DFT results

LAK on r²SCAN geometries run on amorphous InGaZnO4 of low density (5.24 g/cm³), O atom (bonded to 1 In, 1 Ga and 1 Zn; 3.00 Å from the defect) at an O vacancy (charge +2; the missing O was bonded to 1 In, 1 Ga and 2 Zn; nearest metals In at 2.3 Å, Zn at 2.4 Å, Zn at 2.5 Å, Ga at 2.8 Å and Zn at 3.4 Å) (remark: such values missed their lab check; a learned potential made the glass) finished: ¹⁷O NMR quadrupolar coupling parameter C_Q = 5.37 MHz